Simulation summary

* glassy InGaZnO4, O atom (neighbours Ga at 1.85 Å (which has 4 O), Zn at 1.87 Å (3 O), Zn at 1.95 Å (4 O); 3.82 Å from the defect) at an O vacancy holding one H (charge +1; as H on metal; the missing O was bonded to 2 In and 1 Zn; nearest metals In at 2.0 Å, In at 2.2 Å, Zn at 2.6 Å, Ga at 3.4 Å and Ga at 3.6 Å): r2SCAN ΔSCF (remark: not checked against measurements; a learned potential made the glass; includes a lasting rearrangement of the glass; without the cell's charged background, about 0.2 eV higher per unit of positive charge) O 1s core-level shift (CLS) from the mean O binding energy in the pristine film 0.66 eV